Simulation summary

Formula	Space group	System	Method	Result
(11-20)-oriented MgZn2SSe2 surface	#156	8.0 Å thin film	HSEsol	ionization energy 6.60 eV
barium nickelate (BaNiO3)	#186	-	PBEsol+U	calculated widest gap in the density of states around EF 1.442 eV; calculated electronic gap between occupied and empty levels 1.442 eV